Calculated properties

formula	system	functional	remark	result
gas-phase oxidative addition Pt(acac)2 + Si2H6 → Pt(SiH3)2(acac)2	acac: acetylacetonate	PBE0-D3(BJ)//ωB97X-D3(BJ)	the same calculation in ωB97M-V missed its lab check on transition metals' reaction enthalpies	ΔH_rxn at 298 K -85.5 kJ mol⁻¹
the gas-phase reaction Sn(tBu)(NMe2)3 + HF → SnF(NMe2)3 + isobutane	-	PBE0-D3(BJ)	not checked against measurements	enthalpy of reaction at 298 K -86.2 kJ mol⁻¹; reaction entropy at 298 K and 1 bar 37 J/(mol K)
gas-phase reaction SiFI3 → SiFI + I2	-	ωB97M-V//PBE0-D3(BJ)	not checked against measurements	enthalpy of reaction at 298 K 272.2 kJ mol⁻¹
the gas-phase reaction N(CH3)3 → CH3N(CH2)CH3 + H	-	PBE0-D3(BJ)	not checked against measurements	enthalpy of reaction at 298 K 368.6 kJ mol⁻¹; reaction entropy at 298 K and 1 bar 132 J/(mol K)
the gas-phase oxygen transfer MoOF4 + CO → MoF4 + CO2	-	ωB97M-V//ωB97X-D3(BJ)	this method missed its lab check on transition metals' reaction enthalpies	ΔH_rxn at 298 K 8.4 kJ mol⁻¹; reaction free energy ΔG at 100 °C and 1 bar -0.4 kJ mol⁻¹; reaction free energy ΔG at 200 °C and 1 bar -2.1 kJ mol⁻¹; reaction free energy ΔG at 300 °C and 1 bar -3.7 kJ mol⁻¹; reaction free energy ΔG at 400 °C and 1 bar -5.1 kJ mol⁻¹
gas-phase reaction Ru(acac)3 + NH3 → Ru(NH2)(acac)2 + Hacac	acac: acetylacetonato	ωB97M-V//PBE0-D3(BJ)	not checked against measurements	enthalpy of reaction at 298 K 134.1 kJ mol⁻¹; Gibbs free energy of reaction at 298 K and 1 bar 116 kJ mol⁻¹; Gibbs free energy of reaction at 500 K and 1 bar 103 kJ mol⁻¹; Gibbs free energy of reaction at 700 K and 1 bar 89 kJ mol⁻¹
gas-phase reaction BiH2(NHMe) → BiH + MeNH2	-	r2SCAN-D4//PBE0-D3(BJ)	not checked against measurements; spin-orbit coupling is treated only roughly	enthalpy of reaction at 298 K -19.9 kJ mol⁻¹
gas-phase reaction SiCl(CH3)3 + Si(OSiH3)3 → Si(CH3)3 + SiCl(OSiH3)3	second reactant: a molecular model of an E′ centre, which is a threefold Si with an unpaired electron; surface modeled: silica	PBE0-D3(BJ)//ωB97X-D3(BJ)	not checked against measurements	ΔH_rxn at 298 K -6.4 kJ mol⁻¹
the gas-phase reaction Pt(hfac)2 + H2O → Pt(OH)(hfac) + Hhfac	hfac: hexafluoroacetylacetonato	r2SCAN-D4//PBE0-D3(BJ)	not checked against measurements	enthalpy of reaction at 298 K 215.6 kJ mol⁻¹
gas-phase reaction SiI3OCH(CH2N(CH3)2)(CH3) → SiI3OCH(CH2NCH3)(CH3) + CH3	-	ωB97M-V//PBE0-D3(BJ)	not checked against measurements; a species has a lower, rearranged form	enthalpy of reaction at 298 K 311.6 kJ mol⁻¹
the gas-phase silylation MoCl4 + SiH2Cl2 → Mo(SiHCl2)Cl3 + HCl	-	CCSD(T)//ωB97X-D3(BJ)	not checked against measurements	ΔH_rxn at 298 K 68.3 kJ mol⁻¹
the gas-phase reaction HfI4 + HOSiH2OSiH2OH → Hf(OSiH2OSiH2OH)I3 + HI	second reactant: a molecular model of a pair of neighbouring silanols; surface modeled: silica	r2SCAN-D4//ωB97X-D3(BJ)	not checked against measurements; the new group bends back onto the metal, which a surface may not allow	ΔH_rxn at 298 K -62.2 kJ mol⁻¹
the gas-phase insertion SiH4 + SiH2 → Si2H6	-	ωB97M-V//ωB97X-D3(BJ)	-	ΔH_rxn at 298 K -217.9 kJ mol⁻¹; reaction free energy ΔG at 100 °C and 1 bar -165.9 kJ mol⁻¹; reaction free energy ΔG at 200 °C and 1 bar -152.1 kJ mol⁻¹; reaction free energy ΔG at 300 °C and 1 bar -138.4 kJ mol⁻¹; reaction free energy ΔG at 400 °C and 1 bar -124.9 kJ mol⁻¹
gas-phase reaction ZnH(OEt) → ZnH(OH) + C2H4	-	CCSD(T)//PBE0-D3(BJ)	not checked against measurements	enthalpy of reaction at 298 K 47.4 kJ mol⁻¹
gas-phase reaction Ge(NEtMe)4 + NH3 → Ge(NH2)(NEtMe)3 + HNEtMe	-	r2SCAN-D4//PBE0-D3(BJ)	not checked against measurements	enthalpy of reaction at 298 K 6.8 kJ mol⁻¹
gas-phase reaction SiMe2(NMe2)2 → SiHMe2(NMe2) + MeN=CH2	-	PBE0-D3(BJ)	not checked against measurements	enthalpy of reaction at 298 K 169.7 kJ mol⁻¹; reaction entropy at 298 K and 1 bar 185 J/(mol K)
gas-phase proton-transfer reaction TaBr5 + N2H4 → Ta(NH2NH)Br4 + HBr	-	PBE0-D3(BJ)//ωB97X-D3(BJ)	the same calculation in ωB97M-V missed its lab check on transition metals' reaction enthalpies	ΔH_rxn at 298 K -29.5 kJ mol⁻¹
the gas-phase reaction AlH2(Me-amd) → AlH2(CH3NC(CH3)NCH2) + H	Me-amd: N,N'-dimethylacetamidinate	CCSD(T)//PBE0-D3(BJ)	not checked against measurements	enthalpy of reaction at 298 K 370.3 kJ mol⁻¹
gas-phase reaction CF3CHO → CF3 + HCO	-	ωB97M-V//PBE0-D3(BJ)	not checked against measurements	enthalpy of reaction at 298 K 348.5 kJ mol⁻¹
gas-phase proton-transfer reaction AlF3 + HI → AlF2I + HF	-	ωB97M-V//ωB97X-D3(BJ)	-	ΔH_rxn at 298 K 37.6 kJ mol⁻¹; reaction free energy ΔG at 100 °C and 1 bar 34.5 kJ mol⁻¹; reaction free energy ΔG at 200 °C and 1 bar 33.7 kJ mol⁻¹; reaction free energy ΔG at 300 °C and 1 bar 32.8 kJ mol⁻¹; reaction free energy ΔG at 400 °C and 1 bar 31.8 kJ mol⁻¹
gas-phase reaction ZnH2 + H2O → ZnH(OH) + H2	-	ωB97M(2)//PBE0-D3(BJ)	not checked against measurements	enthalpy of reaction at 298 K -39.7 kJ mol⁻¹
gas-phase reaction SiH3(NHMe) → SiH4 + HN=CH2	-	ωB97M(2)//PBE0-D3(BJ)	not checked against measurements	enthalpy of reaction at 298 K 148.7 kJ mol⁻¹
ligand-exchange pathway from Ta(CH3)3Cl2 + SiH2Cl2 to Ta(CH3)2Cl3 + SiH2ClCH3 in the gas phase	-	PBE0-D3(BJ)//ωB97X-D3(BJ)	not checked against measurements	ΔH_rxn at 298 K -69.2 kJ mol⁻¹
gas-phase oxidative addition Ru(PhEt) + H2 → RuH2(PhEt)	PhEt: ethylbenzene	PW6B95-D3(BJ)//ωB97X-D3(BJ) (ωB97X-V for some structures)	the same calculation in ωB97M-V missed its lab check on transition metals' reaction enthalpies	ΔH_rxn at 298 K -126.6 kJ mol⁻¹